## W3NiB4 (space group Cm, No. 8), sheared by +5.4% between the [100] and [010] axes
r2SCAN+rVV10 results
density of states within about 0.2 eV of the Fermi energy: 0.345 states/eV per atom
E_strained − E_unstrained: 18.02 meV per atom
τ: 10.83 GPa

## Cu4Ag5 (space group I4/mmm, No. 139)
MACE-MPA-0 (machine-learned potential) results
modulus of rigidity (Hill average): 25.67 GPa
VRH-averaged elastic modulus E: 70.85 GPa
elastic tensor component C11: 129.6 GPa
elastic tensor component C12: 66.83 GPa
elastic tensor component C13: 96.37 GPa
elastic tensor component C33: 108.7 GPa